At the LDA level, Zr2SiP3 (P-4m2) shows a calculated E_gap of 0.00 eV. At the r2SCAN level, BaRu2GeAs (I4mm) shows a volume of 21.2 A^3/atom. At the r2SCAN+rVV10 level, ZrCu2P2 (P-3m1) shows a density of 6.10 g/cm³, a formation energy ΔE_cp relative to the most competing phases of -91 meV/atom, an energy of cohesion of 5.05 eV per atom and a DOS at E_F of 0.12 per eV per atom. According to r2SCAN, KSrBi2O6 (Pmn2_1) has a density of 7.09 g/cm³, a formation energy ΔE_cp relative to the most competing phases of 13 meV/atom, an energy of cohesion of 4.07 eV per atom and a DOS at E_F of 0.09 per eV per atom.